According to HSE06, the (11-20) face of hexagonal Ga1 N2 P1 Zr4 [P-6m2] (6.6 Å film) has a computed band gap of 0.00 eV. At the SOGGA level, the (010) face of monoclinic silver gallium ditelluride (AgGaTe2) [P2_1/c] (8.2 Å film) shows an E_vac − E_VBM of 5.12 eV. At the PBEsol+SOC level, ZrNiAl-type GdPdAl shows a computed band gap of 0.00 eV. According to HSE06, the (110) face of tetragonal intermetallic CrRu2Zn [P4/mmm] (8.1 Å film) has a density of electronic states g(E) within roughly 0.2 eV on either side of the Fermi level of 0.495 states/eV per atom. According to HSE06, the (11-20) face of trigonal intermetallic Mg6Ir2Ag [P-3m1] (6.8 Å film) has a density of electronic states g(E) within roughly 0.2 eV on either side of the Fermi level of 0.394 states/eV per atom. At the r²SCAN level, monoclinic tantalum titanium phosphide TaTi3P4 [C2] shows an atomic volume of 15.6 Å³/atom. According to PBEsol+DMFT, the (001) face of CrB-type manganese monoboride (13.2 Å film) has a largest long-lived d-shell local moment in the paramagnetic state of 2.952 μB and an instantaneous d-shell moment (maximum over sites) of 3.245 μB. At the LDA level, a neutral tellurium monovacancy (next to 3 Cd and 3 Sn) in monoclinic Cd4 S3 Sn1 Te2 [Cm] (30-atom cell, from the pure elements) (remark: doubtful: it includes the strain energy of another functional's geometry) shows a ΔEf of 1.64 eV. At the r²SCAN level, neutral antisite lanthanum on the gold sublattice in monoclinic lanthanum gold oxide LaAuO3 [P2_1/m] (30-atom cell, from the pure elements) shows a ΔEf of -6.71 eV. According to r²SCAN, the (110) face of monoclinic intermetallic La8AgCu2 [C2/m] (5.0 Å film) has an avg. NN distance rNN of 2.909 angstrom, a vertical distance between the film's topmost and bottommost nuclei of 3.603 angstrom and a shortest interatomic contact of 2.595 angstrom. At the r²SCAN level, a (110) film of Ba2AuP (about 8 Å thick (on the ordered crystal's own axes), with As for the outermost P) shows a CBM depth below vacuum of 2.59 eV. According to PBEsol, MgHfN2 [R-3m] has an E_f of -1.63 eV per atom. At the LDA level, Fe2Al3 [I4/mmm] shows a density of electronic states g(E) within roughly 0.2 eV on either side of the Fermi level of 0.951 states/eV per atom and a maximum spin magnetic moment on a single atom of 0.043 μB. At the rVV10 level, a nanosheet of rhombohedral Bi2 Se2 Te1 [R3m] (1 layer) shows a cleavage energy of 0.43 J m⁻². According to HSE06, the (110) surface of HfZr3Au2 [P4mm] (4.6 Å film) has a WF of 4.07 eV. According to PBEsol, a neutral Cd vacancy (site 2 of 2) in Mg3Cd2ZnSe6 [P3m1] (48-atom cell, from the pure elements) (remark: doubtful) has a ΔEf of 3.32 eV. At the r²SCAN level, the neutral bismuth self-interstitial in triclinic intermetallic Ca2Zn2Bi3 [P-1] (28-atom cell) shows a largest displacement magnitude among host-lattice atoms of 1.222 angstrom. At the PET-OMat-S (machine-learned potential) level, the (010) face of orthorhombic ordered Cd0.5Zn0.5O [Cmc2_1] (6.3 Å film) shows a surface energy of 0.90 J m⁻². At the vdW-DF2 level, the (100) face of tetragonal intermetallic HfCu4Zn4 [I4/mmm] (12.6 Å film) shows a density of electronic states g(E) within roughly 0.2 eV on either side of the Fermi level of 0.406 states/eV per atom. According to HSE06, a neutral carbon monovacancy (site 3 of 4) in monoclinic C4 N4 Ta1 Zr7 [Pm] (32-atom cell) has a density of electronic states g(E) within roughly 0.4 eV on either side of the Fermi level of 0.241 states/eV per atom. At the r²SCAN level, the (010) face of monoclinic actinium lanthanum sulfide AcLaS4 [Cm] (5.2 Å film) shows a surface energy of 0.54 J m⁻². According to PBEsol, orthorhombic intermetallic Ti5VIr6 [Immm] has an atomic volume of 14.4 Å³/atom. At the HSE06 level, iodine at the tellurium position (5-fold site) in triclinic Ge2 Sb1 Te4 [P-1] (1 in 20) shows a density of electronic states g(E) within roughly 0.4 eV on either side of the Fermi level of 0.310 states/eV per atom. At the r2SCAN+SOC level, trigonal yttrium gold aluminum silicide Y3AuAl3Si2 [P31m] shows a density of electronic states g(E) within roughly 0.4 eV on either side of the Fermi level of 0.416 states/eV per atom.